Calculations on the reaction O-H* + SiMe3(NC4H8) → O-SiMe3* + pyrrolidine (first ligand exchange) on α-cristobalite SiO2(101) with 4.9 single silanols per nm² (1.63 nm² cell) with rev-vdW-DF2//r2SCAN+rVV10 (remark: not checked against measurements) yield an adsorption energy before reaction (negative if bound) of -1.01 eV, a reaction energy ΔE, separated reactants → separated products of -0.76 eV and a reaction energy at the most stable site found, from separated reactants to separated products of -0.87 eV.

With RPBE//r2SCAN+rVV10, we obtain for the reaction SiH2I2(g) → SiH2I* + I* (dissociative adsorption) at the two atoms of one dimer (bare Si and bare Si) on otherwise H-covered Si(001) with a (2×1) reconstruction (2.36 nm² cell) (remark: not checked against measurements) an adsorption energy before reaction (negative if bound) of 0.00 eV and a reaction energy relative to the separated reactants of -1.82 eV.

Calculations on the reaction Si2H6(g) + Cl* → SiH3* + SiH3Cl(g) (exchange with a surface group; the two bonds swap partners) at a surface Ge atom next to Ge on chlorine-terminated Si(001)-2×1 surface (2.36 nm² cell) with rev-vdW-DF2//r2SCAN+rVV10 (remark: not checked against measurements) yield an adsorption energy before reaction (negative if bound) of -0.21 eV, a reaction energy ΔE, separated reactants → separated products of -0.68 eV and an E(adsorbed products) − E(separated reactants), before desorption of -0.50 eV.